DFT results

At the GFN1-xTB (tight binding) level, Ge3Si4C3 (space group Cm) shows an atomic volume of 15.5 Å3/atom. At the GGA-PBEsol level, Sc3AlO (space group Pm-3m) (-3% biaxial strain in the (111) plane) shows an atomic volume of 15.7 Å3/atom. At the BEEF-vdW level, In5C3N (space group P63mc) shows an atomic volume of 17.5 Å3/atom. According to GGA-PBEsol, WRhPtPd (space group P4mm) has an atomic volume of 14.7 Å3/atom.